- Pb3Zr2TiO9 (space group P3m1), neutral O vacancy (next to 1 Ti and 1 Zr), 30-atom cell: r2SCAN mean outward relaxation of the nearest neighbours around the defect 0.170 Å, largest displacement of a host atom 0.439 Å
- CrFr2Se2 (space group Ibam), lithium at the chromium position (Li_Cr), 1 of 6 replaced: PBEsol substitution energy -2.38 eV
- Mg2Zn3S4Se (space group Imm2), (100) surface, 7.8 Å film: HSE06 ionization potential (IP) 6.67 eV
- BiTlNa2I6 (space group R3), neutral sodium-site vacancy (V_Na) (site 1 of 2), 30 atoms/cell: DD-r²SCANH (remark: doubtful) theoretical largest gap near EF 2.316 eV, net spin magnetization integrated over the cell 0.500 μ_B, maximum local spin moment 0.107 μ_B
- CuBC4N4 (copper(I) tetracyanoborate) (space group P-43m), fluorine at the carbon position (F_C), 1 of 16 replaced: HSE06 net spin magnetization integrated over the cell 1 μ_B
- Al2CoFe, (110)-oriented film, thickness of about 8 Å, with substitution of the outermost Co by Pt: r2SCAN near-Fermi-level density of states (DOS, window half-width ≈ 0.2 eV) 0.485 states/eV per atom, spin polarisation near the Fermi level -30.75 %, maximum local spin moment 2.353 μ_B
- YSc2N3 (space group P4/nmm), (100) surface, 9.8 Å film: HSE06 theoretical smallest direct gap 1.499 eV
- Al3AuNiPdHf3 (space group P3): r2SCAN length of lattice vector a 6.775 Å, c-axis length 3.849 Å